formula	symmetry	system	method	work function Φ [eV]
FePd7	I4/mmm	(114) surface	r²SCAN	5.0